Computed values

1. HF adsorbed on Rh(111) precovered with 13.9 F per nm², 1.01 nm² cell: rev-vdW-DF2 (remark: an adsorbed state may be short-lived) fluorine–hydrogen bond length in the adsorbate 0.97 Å
2. HF(ads) on PtSi(011) (b < a < c setting) with outermost Si layer: rev-vdW-DF2 fluorine–hydrogen bond length in the adsorbate 0.95 Å
3. HF adsorbed on δ-Ni₂Si(100) (b < a < c setting) with Ni termination: rev-vdW-DF2 fluorine–hydrogen bond length in the adsorbate 0.96 Å
4. HF adsorbed on the Al/Co-terminated CoAl(110) surface: rev-vdW-DF2 fluorine–hydrogen bond length in the adsorbate 0.96 Å
5. HF(ads) on Cu(111): rev-vdW-DF2 fluorine–hydrogen bond length in the adsorbate 0.95 Å